Calculated properties

compound & system & theory & remark & result \\
\hline
reaction HF + SiH(SiH₃)(OSiH₃)₂ → SiHF(OSiH₃)₂ + SiH₄ in aqueous solution & undissociated species, c = 1 mol/L, pure H2O as implicit solvent only & r²SCAN-D4/SMD//B3LYP-D4 & checked against only a few measurements; the continuum hydrates HF too weakly & ΔG_rxn at 25 °C -162.8 kJ mol⁻¹ \\
gaseous BBr3(thf) & name: tribromo(tetrahydrofuran)boron & binary-encounter-Bethe (BEB) theory on Hartree-Fock orbitals with an ωB97M-V threshold & not checked against measurements & total electron impact ionisation cross-section at 70 eV 24.3 Å²; total electron impact ionisation cross-section at 100 eV 23.3 Å²; total electron impact ionisation cross-section at 200 eV 18.1 Å²; total electron impact ionisation cross-section at 500 eV 10.4 Å²; total electron impact ionisation cross-section at 1000 eV 6.29 Å² \\